Calculated properties

O–Au pair (neutral atoms, isolated), lowest-energy spin-unrestricted solution found
functional: scalar-relativistic r2SCAN
⟨S²⟩(R = 1.1 Å): 0.76
⟨S²⟩(R = 1.2 Å): 0.76
⟨S²⟩(R = 1.3 Å): 0.76
⟨S²⟩(R = 1.4 Å): 0.76
⟨S²⟩(R = 1.5 Å): 0.76
⟨S²⟩(R = 1.6 Å): 0.76

monoclinic HfO2 [P21/c], Os on Hf's site, net spin 3 μB at charge +1 and 2 μB at charge 0
functional: HISS
remark: such values missed their lab check
vertical optical emission energy, conduction band to defect, charge +1 before capture: 2.60 eV
vertical electron photoionization energy of the defect in charge state 0: 4.43 eV

amorphous Ta2O5 with 4.7 OH/nm², reaction O-H* + MoO2Cl2 → O-MoO2Cl* + HCl at a full inhibitor layer of aniline (bound by aniline + OH* → C6H6N* + H2O; 3.9 per nm²), less one molecule per cell,, 1.27 nm² supercell, gas pressure 10 Pa
functional: transition-state theory on r2SCAN+rVV10
remark: not checked against measurements; one patch of a glass that a learned potential made; the slab has a lower form; with estimated vibrations
log10(net TOF / s⁻¹) at 250 °C, without competing reactions: -0.5
log10(net TOF / s⁻¹) at 400 °C, without competing reactions: -0.5
log10(net TOF / s⁻¹) at 550 °C, without competing reactions: -0.5

Cu(111) (clean surface), ordered monolayer of the thiol C4H10S (R-SH → RS* + ½ H2, R = butyl), 4.55 × 10¹⁴ molecules/cm², 1 per cell
functional: optB88-vdW on rev-vdW-DF2 geometries
remark: this kind of calculation missed its lab check; without the metal adatoms that real thiolates bind; such changes were mostly too negative; noisy by about 0.05 eV
overlayer-induced change in work function ΔW: -1.10 eV

rutile TiO2, substitutional Fe on the Ti site, charge -2, spin 2, about D2h symmetry, nucleus: O with 2 Ti at 1.88 Å and 1 Fe at 2.04 Å, 2.04 Å from the atom with the most spin, mean of 2 alike
functional: r2SCAN on HSE06 geometries
remark: in a test radical the isotropic part was over 25% off the all-electron value
isotropic part of the ¹⁷O hyperfine tensor: -12.1 MHz
A_dip(¹⁷O) (A∥ = A_iso + 2A_dip): -1.09 MHz

Sc(CH3C(O)CHC(CH2)O) adsorbed on Sc/Si-terminated ScSi(010) (axes c < a < b)
functional: rev-vdW-DF2
longest C–O bond in the adsorbed species: 1.43 Å

reduced-density amorphous InGaZnO4 (ρ = 5.53 g cm⁻³), O atom (bonded to 2 In and 1 Ga; 2.58 Å from the defect) at interstitial H (charge -1; as a hydroxyl; nearest metals Ga at 2.3 Å, Zn at 2.6 Å, In at 2.8 Å, In at 2.8 Å and Zn at 2.9 Å)
functional: DFT-r2SCAN
remark: not checked against measurements; a learned potential made the glass; it may ionize in a larger cell; metals trap two of the electrons, and in HSE06 such forms are almost never as stable as charge +1; includes a lasting rearrangement of the glass; without the cell's charged background, about 0.2 eV higher per unit of positive charge; with the core hole its sign may differ
initial-state O 1s binding energy relative to the average for oxygen in the defect-free film: -0.65 eV
change in the atom's initial-state O 1s binding energy on introducing the defect: -0.27 eV

Cl/Si(100)-(2×1) (1 ML, one Cl per dimer atom), Mo atom (in Cl2MoO2; bonded to 2 O and 2 Cl, and to Cl of the surface) of reacted MoO2Cl2 (turned into Cl3MoO2 (with Cl from the slab, on Si)), surface concentration Γ = 0.85 nm⁻²
functional: HSE06 ΔSCF on r2SCAN+rVV10 geometries
remark: its lab check passed, but had no case like this; its calibration, in a metal, may not carry over; other products may be lower; less sure, as electrons probably drifted into a level that the hole pulls down; functionals disagree widely; less sure for a transition metal in a compound
Mo 3d5/2 BE (vs. E_vac of the adsorbate-free surface, one-point calibration to experiment): 237.78 eV